DFT results

Calculations on cleavage of the Si–O bond in Si(OSiH₃)₂(CH₃)-OSiH₃, a molecular model of low-k organosilicate glass, by aqueous H₃PO₄ (with 3 extra explicit water molecules and 1 M etchant, via an associative route) with r²SCAN-D4/SMD//B3LYP-D4 (remark: this method missed its lab check; the change with temperature is unreliable) yield a log10 of the Eyring rate constant per bond (s⁻¹) at 80 °C and 1 M etchant of -1.5 and a log10 of the Eyring rate constant per bond (s⁻¹) at 160 °C and 1 M etchant of -1.0.